First-principles data

Calculations on Y3Ir2In3 (P-62m) with r2SCAN meta-GGA yield an Y 4d orbital occupancy per atom of 2.1, an Y 4d-band center vs. EF (occupied states) of -2.42 eV, an Ir 5d orbital occupancy per atom of 8.2, an Ir 5d-band center vs. EF (occupied states) of -2.24 eV, an In 5s orbital occupancy per atom of 1.1 and an In 5s-band center vs. EF (occupied states) of -5.76 eV. With r2SCAN meta-GGA, we obtain for Ca2NiPd4Ge3 (P-4m2) a shortest Pd–Ge distance of 2.43 Å, a shortest Ni–Pd distance of 2.51 Å and a shortest Ca–Pd distance of 3.13 Å. With r2SCAN meta-GGA, we obtain for Mg3NbFe8 (R3m) an EFG tensor eigenvalue Vzz for Nb of -0.24 ×10²¹ V/m², a niobium electric field gradient (EFG) asymmetry parameter of 0.00, a size of the Nb NMR quadrupolar coupling CQ of 1.84 MHz and a highest-frequency Nb NQR line of 0.307 MHz. With r2SCAN meta-GGA, we obtain for CaC6 (R-3m) a C 2p orbital occupancy per atom of 3.0 and a C 2p-band center vs. EF (occupied states) of -7.91 eV.